Simulation summary

Sr4PbO6 [R-3c] by r²SCANh → calculated minimum direct energy gap 3.60 eV, mass density 6.20 g/cc, signed distance to the hull of all other phases (positive above) 35 meV atom⁻¹
MgHgSi₂As₄ [I4̄, #82] by HSE06 hybrid DFT → calculated minimum direct energy gap 1.49 eV, calculated electronic band gap Eg with SOC included 1.42 eV